compound; space group; method; result
monoclinic Cu-Ag-Zn compound Cu2Ag2Zn3; C2/m, No. 12; r2SCAN meta-GGA; "PDOS(EF) of copper 3d orbitals per eV per atom of Cu 0.074; PDOS(EF) of silver 4d orbitals per eV per atom of Ag 0.042; PDOS(EF) of zinc 3d orbitals per eV per atom of Zn 0.005"
LaY2PuS4; P2/m; r2SCAN meta-GGA; "PDOS(EF) of lanthanum 5d orbitals per eV per atom of La 0.61; PDOS(EF) of lanthanum 4f orbitals per eV per atom of La 0.20; PDOS(EF) of yttrium 4d orbitals per eV per atom of Y 0.56; PDOS(EF) of plutonium 6d orbitals per eV per atom of Pu 0.48; PDOS(EF) of plutonium 5f orbitals per eV per atom of Pu 1.75; PDOS(EF) of sulfur 3p orbitals per eV per atom of S 0.074"
orthorhombic Ca-Pd-Ag compound Ca5PdAg2; Pbam, No. 55; r2SCAN meta-GGA; "PDOS(EF) of calcium 3d orbitals per eV per atom of Ca 0.44; PDOS(EF) of palladium 4d orbitals per eV per atom of Pd 0.049; PDOS(EF) of silver 4d orbitals per eV per atom of Ag 0.022"
monoclinic Ca-Pt-Ga-Sn compound Ca2Pt2Ga3Sn; Cm, No. 8; r2SCAN meta-GGA; "PDOS(EF) of calcium 3d orbitals per eV per atom of Ca 0.28; PDOS(EF) of platinum 5d orbitals per eV per atom of Pt 0.18; PDOS(EF) of gallium 4s orbitals per eV per atom of Ga 0.048; PDOS(EF) of gallium 4p orbitals per eV per atom of Ga 0.32; PDOS(EF) of tin 5s orbitals per eV per atom of Sn 0.037; PDOS(EF) of tin 5p orbitals per eV per atom of Sn 0.32"
tetragonal ordered TiCuGe0.5Si0.5As; P-4m2, No. 115; r2SCAN meta-GGA; "PDOS(EF) of titanium 3d orbitals per eV per atom of Ti 0.54; PDOS(EF) of copper 3d orbitals per eV per atom of Cu 0.045; PDOS(EF) of germanium 4s orbitals per eV per atom of Ge 0.021; PDOS(EF) of germanium 4p orbitals per eV per atom of Ge 0.11; PDOS(EF) of silicon 3p orbitals per eV per atom of Si 0.12; PDOS(EF) of arsenic 4s orbitals per eV per atom of As 0.003"
hexagonal Sr2Ni12Ge7 (strontium nickel germanide); P-6, No. 174; r2SCAN meta-GGA; "PDOS(EF) of strontium 4d orbitals per eV per atom of Sr 0.52; PDOS(EF) of nickel 3d orbitals per eV per atom of Ni 0.66; PDOS(EF) of germanium 4s orbitals per eV per atom of Ge 0.062; PDOS(EF) of germanium 4p orbitals per eV per atom of Ge 0.41"
trigonal ordered Ba0.25Sr0.75Cu; P3m1, No. 156; r2SCAN+rVV10; "PDOS(EF) of barium 5d orbitals per eV per atom of Ba 0.83; PDOS(EF) of strontium 4d orbitals per eV per atom of Sr 0.58; PDOS(EF) of copper 3d orbitals per eV per atom of Cu 0.058"
orthorhombic Hf-Rh-Au compound HfRhAu2; Cmcm, No. 63; r2SCAN meta-GGA; "PDOS(EF) of hafnium 5d orbitals per eV per atom of Hf 0.68; PDOS(EF) of rhodium 4d orbitals per eV per atom of Rh 0.29; PDOS(EF) of gold 5d orbitals per eV per atom of Au 0.091"